First-principles data

N-for-O substitution in amorphous In-Ga oxide with 1 In to every 5 Ga, at an O site originally bonded to Ga at 1.83 Å, Ga at 1.95 Å, Ga at 1.95 Å by HSE06 (relaxed in HSE06) (remark: a learned potential made the glass; not checked against measurements, and a related check on crystals missed; one site in one model) → effective correlation energy U 0.53 eV
interstitial H near the interface of pseudomorphic Si0.75Ge0.25 on Si(001), 4.1 Å into the Si0.75Ge0.25 from interface 1, bonded to 1 Ge + 1 Si at charge +1, bonded to 1 Si at charge -1 by TASK (remark: one site in one model; the same calculation in HSE06 missed its lab check) → effective correlation energy U (negative for negative-U behavior), charge state 0 -0.34 eV